First-principles data

Within r2SCAN, Ti at the In position in zinc-blende indium monophosphide (ground-state configuration in each charge state) is found to have an isotropic elastic dipole in charge state +1 with the Fermi level at the VBM (positive for lattice expansion) of -2.6 eV. Within transition-state theory on ωB97M-V//r2SCAN+rVV10, the reaction O-H* + HfCp(OMe)3 → O-Hf(C5H5)(OMe)2* + MeOH (HfCp(OMe)3 = (cyclopentadienyl)trimethoxohafnium) on amorphous TiO2 with 4.1 OH/nm² (10 Pa gas pressure, 1.46 nm² cell) (remark: r2SCAN+rVV10 missed its lab check on sticking probabilities; one patch of a glass that a learned potential made; with estimated vibrations) is found to have a common logarithm of the net per-site reaction rate in s⁻¹ at 150 °C, competition from other reactions ignored of 3.9, a common logarithm of the net per-site reaction rate in s⁻¹ at 250 °C, competition from other reactions ignored of 4.1, a common logarithm of the net per-site reaction rate in s⁻¹ at 350 °C, competition from other reactions ignored of 4.1 and a common logarithm of the net per-site reaction rate in s⁻¹ at 450 °C, competition from other reactions ignored of 4.0. Within r2SCAN, an O atom (bonded to 3 In at 2.01 to 2.09 Å) in amorphous In-Ga-Zn oxide (In:Ga:Zn = 2:3:1) (defect-free, quenched sample 1) (remark: such values missed their lab check; a learned potential made the glass) is found to have an electric quadrupole coupling constant C_Q of the O-17 nucleus of 5.57 MHz and an asymmetry η_Q of the quadrupole coupling tensor of 0.08. An ordered monolayer of the aminosilane C6H17NSi (O-H* + R-SiMe2(NMe2) → O-SiMe2R* + HNMe2, R = ethyl) on α-quartz SiO2(0001) with 9.7 geminal silanols per nm² was studied in optB88-vdW on rev-vdW-DF2 geometries (remark: this kind of calculation missed its lab check), where its surface coverage that minimizes the energy per molecule (out of 1.95, 2.44 and 3.25) equals 1.95 molecules/nm². gaseous CHCl2Br (name: bromodichloromethane) was studied in ωB97M-V without VV10//ωB97X-D3(BJ), where its magnitude of the dipole moment equals 0.98 D and its static electronic polarizability (α_xx + α_yy + α_zz)/3 equals 9.54 Å³. the reaction RhF6* + Si* → RhF5* + SiF* on Si-terminated MnP-type RhSi(011) (axes b < a < c) was studied in harmonic transition-state theory on optB88-vdW//rev-vdW-DF2 (remark: the same calculation in rev-vdW-DF2 missed its lab check on barriers; the path may rise further; a lower minimum lies just before the saddle; only an estimate, as no saddle converged), where its log10 of the forward rate constant in s⁻¹ at 200 °C, per site at unit coverages equals 12.6, its log10 of the forward rate constant in s⁻¹ at 300 °C, per site at unit coverages equals 12.6 and its log10 of the forward rate constant in s⁻¹ at 400 °C, per site at unit coverages equals 12.6. Within LAK on r2SCAN geometries, an O atom (bonded to 2 In and 3 Zn; 3.11 Å from the defect) at interstitial H (charge -1; as H on metal; nearest metals Zn at 1.6 Å, Zn at 1.8 Å, In at 2.6 Å, In at 2.8 Å and Zn at 3.2 Å) in a-In-Zn-O (cation ratio In:Zn = 1:1) (remark: such values missed their lab check; a learned potential made the glass; usually not the lowest form at this charge; includes a lasting rearrangement of the glass) is found to have an electric quadrupole coupling constant C_Q of the O-17 nucleus of 1.50 MHz. ZnO(10-10)-supported Ag_4 (clean surface, wurtzite phase) (lowest-energy 3D or upright configuration) was studied in r2SCAN+rVV10, where its r_min(Ag-Ag) within the cluster equals 2.57 Å, its minimum distance to surface O atoms equals 2.18 Å, its Q_Bader of the cluster equals 0.27 e, its cluster net spin magnetic moment from Hirshfeld analysis equals 0.0 Bohr magnetons and its E_adh, frozen free-cluster reference (positive = bound) equals 3.53 eV.